First-principles data

compound, space group, case, method, remark, result
Ti2IrGe2, "P4/mbm, tetragonal", -, PBEsol+DMFT, -, largest long-lived d-shell local moment in the paramagnetic state 0.199 Bohr magnetons; maximum instantaneous local moment of a d shell 1.640 Bohr magnetons; quasiparticle mass enhancement 1.192
vacancy-ordered double perovskite Rb2SeBr6, "Fm-3m, cubic", under uniaxial strain of +1.2% in the [111] direction, TASK, -, computed smallest valence-to-conduction band gap at the same k-point 2.844 eV
Ga2Al3P5, "R3m, rhombohedral", under uniaxial strain of +1.2% in the [11-20] direction, PET-MAD-S 1.6 (machine-learned potential), -, strain energy 1.149 meV per atom; σ_uniaxial (tensile > 0) 1.484 GPa
NiFe, "P42/mmc, tetragonal", input structure in space group P42/mmc, PBEsol+DMFT, -, largest long-lived d-shell local moment in the paramagnetic state 2.198 Bohr magnetons; maximum instantaneous local moment of a d shell 2.562 Bohr magnetons
MoTiTe4, P2/m, -, r²SCAN+rVV10, "doubtful: a missing or small moment may come from starting with too little spin, or none", formation energy -0.45 eV per atom
KLiSn4Cl10, "I422, tetragonal", pressure: 4.5 GPa, r2SCAN, -, mh* (harmonic average over directions) 0.977 mₑ
Hf5TaVC3, "P3m1, trigonal", -, vdW-DF2, -, density of states N(E) averaged over approximately EF ± 0.2 eV 0.643 states/eV per atom; spin polarization around the Fermi energy -6.45 %; maximum atom-resolved spin moment 0.943 Bohr magnetons
InGaAl2Sb4, P222, +2.25% shear strain between [010] and [100], r2SCAN, -, mean distance to the closest neighbouring atom 2.831 Å; shortest Al–neighbor distance in the first coordination shell 2.772 Å; longest center-to-vertex distance in the Al coordination polyhedron 3.186 Å